DFT results

C on Ga's site near the interface of Al2O3 on GaN(0001) (3.3 Å into the GaN from interface 1, the Ga face, (0001), of GaN against Al2O3) was studied in TASK (remark: one site in one model; one charge is only metastable; includes a wider rearrangement of the stack; involves a charge at which the stack's own anions bond to each other; an unsure charge correction; the same calculation in HSE06 missed its lab check), where its defect transition level (+5/+4) above EV of GaN equals -0.70 eV. Within DFT-r2SCAN, an interface-adjacent H interstitial in the SiO₂/GaN(11̄00) heterostructure (on the a-SiO₂ side, 3.5 Å from interface 2, bonds: 1 O at charge +1, 1 Si at charge -1) (remark: one site in one model; its depth differs with its charge; the same calculation in HSE06 missed its lab check) is found to have a defect transition level (+1/-1) above EV of GaN of 2.35 eV. an interface-adjacent H interstitial in the Si₃N₄/GaN(11̄00) heterostructure (on the a-Si₃N₄ side, 3.4 Å from interface 2, bonds: 1 N at charge +1, 1 Si at charge -1) was studied in HISS (remark: one site in one model; not converged with the cell's size; the same calculation in HSE06 missed its lab check), where its defect transition level (+1/-1) above EV of GaN equals 4.04 eV. Within TASK, an interface-adjacent H interstitial in the HfO₂/GaN(0001) heterostructure (N-face (0001̄) GaN against HfO₂, interface 2, 5.1 Å into the GaN, neighbours 1 N (charge +1) or 3 Ga (charge -1)) (remark: one site in one model; the same calculation in HSE06 missed its lab check) is found to have a defect transition level (+1/-1) above EV of GaN of 2.56 eV. Within HISS, Al₂SiO₅/GaN(0001) interface with a nearby nitrogen vacancy (d = 1.5 Å from interface 1 into GaN, (0001) Ga-face of GaN abutting Al₂SiO₅, NN: 4 Ga) (remark: one site in one model; one charge is only metastable; a charge may be bound only by the small cell; the same calculation in HSE06 missed its lab check) is found to have a defect transition level (-1/-2) above EV of GaN of 5.05 eV and a defect transition level (-2/-3) above EV of GaN of 4.82 eV. an Al vacancy near the pseudomorphic Al₀.₂₅Ga₀.₇₅N/GaN(0001) interface (1.0 Å into the Al₀.₂₅Ga₀.₇₅N from interface 2, the N-face (0001̄) of GaN against Al₀.₂₅Ga₀.₇₅N, site bonded to 4 N) was studied in HISS (remark: one site in one model; the defect moves or rebonds away from this site; the same calculation in HSE06 missed its lab check), where its defect transition level (+4/+3) above EV of GaN equals 0.22 eV and its defect transition level (+3/0) above EV of GaN equals 1.09 eV.